Computed values

r2SCAN predicts that K2TlAlO4 in I-4, #82 has a ΔEf of -1.92 eV per atom. r2SCAN predicts that CaNiCuSi in R3m, #160 has an optical reflectivity R at 450 nm of 40 %, an optical reflectivity R at 550 nm of 52 %, an optical reflectivity R at 633 nm of 57 % and an optical reflectivity R at 650 nm of 59 %. r²SCAN+rVV10 gives Ba7BiSb2O2 in I4/mmm, #139 a 5s-projected electron count per Sb site in the occupied bands of 1.8, a centre of gravity of the occupied Sb 5s states with respect to the Fermi energy of -9.21 eV, a 5p-projected electron count per Sb site in the occupied bands of 4.8, a centre of gravity of the occupied Sb 5p states with respect to the Fermi energy of -2.41 eV, a 2p-projected electron count per O site in the occupied bands of 5.3 and a centre of gravity of the occupied O 2p states with respect to the Fermi energy of -4.36 eV. r2SCAN predicts that Cs2(UO2)2(SO4)3 in P-42_1m, #113 has a minimum sulfur–oxygen bond distance d_min of 1.44 Å, a minimum uranium–oxygen bond distance d_min of 1.76 Å and a minimum cesium–oxygen bond distance d_min of 3.10 Å. r2SCAN gives TaPd12Sn3 in P4/mmm, #123 a mean Bader effective charge QB of Ta of 1.65 e, a mean Bader effective charge QB of Pd of -0.34 e and a mean Bader effective charge QB of Sn of 0.83 e. r²SCAN+U gives Rb3MoF7 in Cm, #8 an energy above the ground-state hull of 0.0 meV per atom and a calculated density of 4.01 g/cm^3. r²SCAN+rVV10 predicts that TlSbBr4 in C2/c, #15 has a hole mass 10° off the bc-plane normal of 0.69 m_e, a hole effective mass at 10° from the c axis of 1.9 m_e and a mh* along b of 5.8 m_e. r2SCAN predicts that SrAg4In4 in I4/m has a 4d-projected electron count per Ag site in the occupied bands of 9.8, a centre of gravity of the occupied Ag 4d states with respect to the Fermi energy of -5.01 eV, a 5s-projected electron count per In site in the occupied bands of 1.4, a centre of gravity of the occupied In 5s states with respect to the Fermi energy of -5.08 eV, a 5p-projected electron count per In site in the occupied bands of 2.2 and a centre of gravity of the occupied In 5p states with respect to the Fermi energy of -2.87 eV. r²SCAN+U gives Rb2SrPuBr6 in P2_1/c, #14 an onset of opposite-spin states below the top of the valence band of 4.38 eV and a CBM offset between the two spin channels of 0.17 eV. r²SCAN+rVV10 predicts that Sr2PtBr in P2_1/m, #11 has a CIE L* of 62, a colour parameter a* of 0.00, a b* of 3 and a C* (CIELAB color) of 3. r2SCAN gives Ru3Ir in P63/mmc a wavelength at the reflectance minimum of 670 nm and a reflectance at the dip of 64 %. r²SCAN+rVV10 gives LaAuSb in P63/mmc (remark: metallic, and in good metals electrons carry most of the heat) a B/G of 1.92, a longitudinal sound velocity vL of 3.64 km s⁻¹, a shear sound velocity of 2.02 km s⁻¹, a vm of 2.25 km s⁻¹, a θ_Debye of 224 K and a minimum lattice thermal conductivity κ_min of 0.48 W/(m·K). r2SCAN predicts that Y2ZrIr2In3 in Amm2, #38 has a mean Bader atomic volume of yttrium of 15.1 Å3, a mean Bader atomic volume of zirconium of 14.6 Å3, a mean Bader atomic volume of iridium of 26.7 Å3 and a mean Bader atomic volume of indium of 25.9 Å3. r2SCAN gives Ni5CuAl4 in P4/mmm, #123 a 3d-projected electron count per Ni site in the occupied bands of 9.0, a centre of gravity of the occupied Ni 3d states with respect to the Fermi energy of -2.25 eV, a 3d-projected electron count per Cu site in the occupied bands of 9.7, a centre of gravity of the occupied Cu 3d states with respect to the Fermi energy of -2.96 eV, a 3p-projected electron count per Al site in the occupied bands of 2.4 and a centre of gravity of the occupied Al 3p states with respect to the Fermi energy of -4.55 eV. r²SCAN+rVV10 gives tellurium (Te) in R-3m, #166 an energy separation between the two highest valence bands of 0.41 eV. r2SCAN gives La3Rh2Si4 in C2/m an interband ε2 at 3 eV of 12 and an interband ε2 at 5 eV of 9.1. r²SCAN+rVV10 shifted to the HSE06 gap predicts that K4Y3UTe8 in R-3m has a long-wavelength index of refraction of 2.44, an optical dielectric constant of 5.96, a n at 589 nm of 2.41, a double refraction at long wavelengths of 0.205, an optical birefringence at 589 nm of 0.065 and an optical absorption edge at 1 μm⁻¹ (direct transitions only) of 1.34 eV. r2SCAN predicts that YCuGe2 in P2_1/m, #11 has an elastic stiffness C44 of 62.0 GPa, an elastic stiffness C55 of 51.1 GPa, an elastic stiffness C66 of 45.0 GPa, an elastic stiffness C15 of -6.8 GPa, an elastic stiffness C25 of 22.0 GPa and an elastic stiffness C35 of -14.8 GPa. HSE06 predicts that CuCoF4 in Cmmm, #65 has a calculated electronic band gap of 3.03 eV. r2SCAN gives NaMg2TcN4 in Pmn21 an electric field gradient Vzz at Na of -0.81 ×10²¹ V/m², a Na-site field-gradient asymmetry parameter of 0.23, an unsigned quadrupole coupling constant (QCC) of Na of 2.05 MHz, a highest nuclear quadrupole resonance frequency of sodium of 1.03 MHz, an electric field gradient Vzz at Mg of -0.81 ×10²¹ V/m² and a Mg-site field-gradient asymmetry parameter of 0.68. r2SCAN predicts that LaPdAuSi2 in I-4m2, #119 has an ε1 at 633 nm of 0.59 and an imaginary permittivity ε″ at 633 nm of 14. r2SCAN gives La3Al4 in Cmcm a mean Bader effective charge QB of La of 1.13 e and a mean Bader effective charge QB of Al of -0.85 e. r2SCAN gives Fe2AuO in Ima2, #46 a site-resolved magnetic moment (Au) of 0.12 μB and a site-resolved magnetic moment (O) of 0.22 μB. r2SCAN predicts that FrCaH3 in Pm-3m, #221 has a minimum calcium–hydrogen bond distance d_min of 2.32 Å and a minimum francium–hydrogen bond distance d_min of 3.28 Å.